DFT results

AlMnBi2O6 (R3) by DFT (PBEsol) (remark: doubtful: the cell and its end members may not have kept one structure) -> mixing energy relative to BiAlO3 and BiMnO3 in the R3c structure 46.71 meV per atom